Simulation summary

## amorphous HfO2 with 6.7 OH per 100 Å² of surface, reaction [C2H5O]* + Hf(NEtMe)4 → NEtMe* + [C2H5O]Hf(NEtMe)3 (Hf(NEtMe)4 = tetrakis(ethylmethylamido)hafnium) at a full inhibitor layer of ethanol (bound by EtOH + OH* → C2H5O* + H2O; 5.9 per nm²), less one molecule per cell,, 1.19 nm² cell
ωB97M-V//r²SCAN+rVV10 results
remark: not checked against measurements; one patch of a glass that a learned potential made
ΔE, separated reactants → adsorbed products: -0.63 eV